First-principles data

At the PET-OMat-S (machine-learned potential) level, Hg incorporated on the Au sublattice (HgAu) in KAuC2 [P4/mmm] (1 in 8) shows a substitution energy E_sub of 0.89 eV.
At the r2SCAN meta-GGA level, Sc incorporated on the Ti sublattice (ScTi) in ordered SrHf0.5Ti0.5O3 [C2/m] (1 in 4) shows a substitution energy E_sub of 2.17 eV.
At the DFT (PBEsol) level, Ca incorporated on the Y sublattice (CaY) (18-fold site) in YPd3AuB [P6/mmm] (1 in 6) shows a substitution energy E_sub of 0.38 eV.
At the r2SCAN+rVV10+SOC level, Ta incorporated on the Zr sublattice (TaZr) in ZrTiSn [P4/nmm] (1 in 8) (remark: doubtful: it includes the strain energy of another functional's geometry) shows a substitution energy E_sub of 1.53 eV.
At the DFT (PBEsol) level, Ta incorporated on the Y sublattice (TaY) in A-type Y2O3 [P-3m1] (1 in 18) shows a substitution energy E_sub of 5.39 eV.
According to r2SCAN+SOC, Au substituting for Zn in Ba2Zn2AsSbF2 [P4mm] (1 in 8) has a substitution energy E_sub of 0.52 eV.
According to DFT-LDA, I incorporated on the Se sublattice (ISe) in ordered Cd0.2Zn0.8S0.8Se0.2 [I-4m2] (1 in 5) (remark: doubtful: it includes the strain energy of another functional's geometry) has a substitution energy E_sub of 1.53 eV.
According to r2SCAN+D3(BJ), Ir incorporated on the Cd sublattice (IrCd) in wurtzite CdS [P63mc] (1 in 18) has a substitution energy E_sub of 3.53 eV.
According to HSE06 hybrid DFT, Cd incorporated on the Ga sublattice (CdGa) (next to 6 Ga and 6 Ti) in Ti3TaGa2N2 [P3m1] (1 in 8) has a substitution energy E_sub of 1.14 eV.
At the DFT (PBEsol) level, S incorporated on the F sublattice (SF) in CsSrF3 [Pm-3m] (1 in 21) shows a substitution energy E_sub of 5.40 eV.
At the DFT-LDA level, Au substituting for P (site 4 of 5) in BeP2 [C2/c] (1 in 32) (remark: doubtful: it includes the strain energy of another functional's geometry) shows a substitution energy E_sub of 1.48 eV.
At the r2SCAN meta-GGA level, Au incorporated on the Pd sublattice (AuPd) (site 1 of 2) in PdF3 [P321] (1 in 9) shows a substitution energy E_sub of 1.27 eV.